Computed values

Crystal; Case; Theory; Remark; Net s spin on the atom (in its PAW sphere) [electrons]
amorphous InGaZnO4 quenched at 3 K/ps; "H atom (neighbours Zn at 2.21 Å (which has 4 O); nearest O at 2.52 and 2.57 Å; H at 0.767 Å) at an O vacancy holding two H (charge +1; as H2; the missing O was bonded to 1 In, 1 Ga and 1 Zn; nearest metals In at 2.1 Å, Zn at 2.4 Å, Zn at 2.9 Å, Ga at 3.0 Å and Ga at 3.2 Å)"; HSE06 on r²SCAN geometries; "a learned potential made the glass; it may ionize in a larger cell; this form is never the stable one in HSE06"; 0.028